Simulation summary

formula; symmetry; case; functional; remark; relative energy E_rel (reference: P1 ordering) [meV/atom]
Zn2In2GaGe; P-1; P-1 order with 33% unlike pairs; r2SCAN+SOC; doubtful: it includes the strain energy of another functional's geometry; 4.390